First-principles data

r2SCAN meta-GGA predicts that the (0001) facet of La5Si3 in P6_3/mcm has a surface energy per unit area of 0.8 J/m². B3LYP predicts that Cu15Al16RhTe16S16 in P1 (remark: the magnetic order is undecided) has a max. atomic moment of 1.28 μB and a magnetisation μ_0M of 0.02 T. r2SCAN meta-GGA gives the (010) facet of Ge4Hf2Nb3 in Pnma (remark: on (010), next to Hf and Nb) a r2SCAN E_act for surface dissociation of CH4 (gas-phase initial state) of 0.78 eV, a CH4 dissociation TS energy (r2SCAN) of 0.78 eV and a r2SCAN energy of CH4 fragments coadsorbed on neighboring sites of 0.08 eV. r2SCAN+rVV10 predicts that BiO5RhSr2 in Pnma has a V/N of 15 Å³ per atom. DFT (PBEsol) gives Lu2Rb3Sc7Te12 in C2/m a modulus of rigidity of 24 GPa and a Young's modulus (Y) of 61 GPa. r2SCAN+rVV10 predicts that AgAlBeCdS4 in I-4 has a V/N of 20 Å³ per atom. HSE06+D3 predicts that BrO9Pb2Sb3 in P-3 has a formation energy of -1.4 eV/atom. r2SCAN+rVV10 predicts that ordered Cd0.25Zn0.75O in R3m has a V/N of 13 Å³ per atom. r2SCAN meta-GGA gives AsCa3CsSi in P-42_1m a modulus of rigidity of 11 GPa and a Young's modulus (Y) of 29 GPa. r2SCAN meta-GGA gives the (0001) facet of In2N3S6Zr6 in R-3 a surface energy per unit area of 0.1 J/m². HSE06 hybrid DFT predicts that AlGeNdO6Sr in R3 (remark: 4f levels left out) has a theoretical electronic band gap of 5.5 eV. r2SCAN+rVV10 gives O16Sn7Ti in C2 a modulus of rigidity of 92 GPa and a Young's modulus (Y) of 240 GPa. r2SCAN meta-GGA gives MoCr3C2N2 in Fmm2 a modulus of rigidity of 243 GPa and a Young's modulus (Y) of 577 GPa. r2SCAN meta-GGA predicts that LiPd2Al3 in P-3m1 has a formation energy of -0.7 eV/atom. r2SCAN meta-GGA predicts that CoTc2TiV2 in Pmma (remark: the magnetic order is undecided) has a net magnetic moment μ of 0.0 Bohr magnetons per atom. r2SCAN meta-GGA gives Pt2Sb3 in R-3 a net magnetic moment μ of 0.0 Bohr magnetons per atom. r2SCAN meta-GGA gives cubic AlLaO3 a density of 6.54 g/cc and a crystal binding energy relative to isolated atoms of 6.82 eV/atom. Measurements on AlLaO3 (perovskite, R-3c) find a density of 6.532 g/cm³ (from unit-cell volume). r2SCAN meta-GGA predicts that Sr3Ag5S6 in P31m has a net magnetic moment μ of 0.0 Bohr magnetons per atom. r2SCAN+rVV10 predicts that the (001) facet of F4KNOTh2 in I-4m2 has a surface energy per unit area of 0.6 J/m². HSE06 hybrid DFT gives NaCa3CoO6 in R-3c a theoretical electronic band gap of 1.9 eV. r2SCAN meta-GGA gives Sc2SnO2 in I4/mmm a theoretical electronic band gap of 0.0 eV. a calculation of effective masses (r2SCAN on HSE06's structure, without spin-orbit coupling) predicts that ZnGeN2 in P3m1 has a vertical energy spacing from the valence band edge to the next band below of 0.65 eV. r2SCAN meta-GGA gives CuO16Pt14Tc in P-1 a theoretical electronic band gap of 0.0 eV. DFT (PBEsol) gives C15 Fe2Zr a density of 8.12 g/cc, a decomposition energy ΔE_d (compound minus competing phases) of -79 meV per atom and an electronic DOS g(E_F) of 0.77 per eV per atom. In the lab, Fe2Zr (Fd-3m) shows a density of 7.7 g/cm³.